Simulation summary

r²SCAN run on VSn2 (Fddd) finished: K_0 = 103 GPa
PET-OMat-S (machine-learned potential) run on Ni6InSb (P4/mmm) finished: K_0 = 168 GPa
r²SCAN run on BaYPt4 (F-43m) finished: K_0 = 144 GPa
r²SCAN run on GaBAs2 (P-4m2) finished: K_0 = 98 GPa
r²SCAN run on RbScSSe (R3m) finished: K_0 = 48 GPa
PBEsol run on Zr2CuAl (P4/mmm) finished: K_0 = 118 GPa
SevenNet-0 (machine-learned potential) run on Ta2Re (I4/mmm) finished: K_0 = 224 GPa
PBEsol run on CoPt5 (C2/m), at 16 GPa finished: K_0 = 353 GPa
PBEsol run on Pb3Ge3S2Se4 (P-3m1) finished: K_0 = 61 GPa
MACE-MPA-0 (machine-learned potential) run on CdCu2O3 (Cmmm) finished: K_0 = 123 GPa
PET-OMAD-S (machine-learned potential) run on HfZrTaNbSn2 (Ama2) finished: K_0 = 128 GPa
SevenNet-0 (machine-learned potential) run on Zr3PO (R-3) finished: K_0 = 190 GPa
MACE-MPA-0 (machine-learned potential) run on Ru7Rh2Ni (P3m1) finished: K_0 = 310 GPa
r²SCAN run on BaCa3Te4 (Cmmm) finished: K_0 = 37 GPa
rVV10 run on C8H6O2 (P21/c) finished: K_0 = 11 GPa
rVV10 run on CS2 (P42/mnm) finished: K_0 = 8 GPa
EAM (force field) run on Fe5Al2 (R-3m) finished: K_0 = 142 GPa
PET-OMat-S (machine-learned potential) run on BaSr2Cu4 (Immm) finished: K_0 = 30 GPa
MACE-MPA-0 (machine-learned potential) run on TiFeRhGe (F-43m) finished: K_0 = 215 GPa
MACE-MPA-0 (machine-learned potential) run on FeCu7 (Fm-3m) finished: K_0 = 133 GPa
SevenNet-l3i5 (machine-learned potential) run on Zr4AlSiC2 (P-6m2) finished: K_0 = 133 GPa
PET-MAD-S 1.6 (machine-learned potential) run on CuGa2SbS2 (I-4m2) finished: K_0 = 65 GPa
PET-OMat-S (machine-learned potential) run on Ta2NbSiC4 (P3m1) finished: K_0 = 193 GPa
r²SCAN run on Ge3Si3N8 (P-6) finished: K_0 = 222 GPa